Calculations on an Y dopant on a Hf site in monoclinic HfO₂ (charge +1, spin 1, about C1 symmetry, nucleus: O with 2 Hf at 2.04 to 2.25 Å and 1 Y at 2.27 Å, 2.81 Å from the atom with the most spin) with HSE06 hybrid DFT (remark: a lower, rearranged state exists) yield an isotropic ¹⁷O hyperfine coupling a of -31.3 MHz, an axial ¹⁷O hyperfine coupling b (A∥ = a + 2b) of -37.3 MHz, a quadrupole coupling eQVzz/h of ¹⁷O of -8.35 MHz, a field-gradient asymmetry η of 0.09, a net spin on the atom (in its Voronoi cell) of 0.520 electrons and a net s spin on the atom (in its PAW sphere) of 0.011 electrons.
Calculations on interstitial H next to a Si vacancy in α-quartz SiO₂ [P3₂21] (charge -2, spin 1/2, about C1 symmetry, nucleus: O with 2 Si at 1.60 to 1.81 Å, part of the defect, 2.49 Å from the atom with the most spin) with HSE06 hybrid DFT yield an isotropic ¹⁷O hyperfine coupling a of -18.4 MHz, an axial ¹⁷O hyperfine coupling b (A∥ = a + 2b) of -5.23 MHz, a quadrupole coupling eQVzz/h of ¹⁷O of -6.56 MHz, a field-gradient asymmetry η of 0.19, a net spin on the atom (in its Voronoi cell) of 0.028 electrons and a net s spin on the atom (in its PAW sphere) of 0.002 electrons.
With PBEsol on HSE06 geometries, we obtain for a Mg dopant on an Al site in corundum (Al₂O₃) (charge +1, spin 1, about C1 symmetry, nucleus: O with 4 Al at 1.88 to 2.04 Å, 6.87 Å from the atom with the most spin) an isotropic ¹⁷O hyperfine coupling a of -6.49 MHz, an axial ¹⁷O hyperfine coupling b (A∥ = a + 2b) of -14.8 MHz, a quadrupole coupling eQVzz/h of ¹⁷O of -1.25 MHz and a net spin on the atom (in its Voronoi cell) of 0.185 electrons.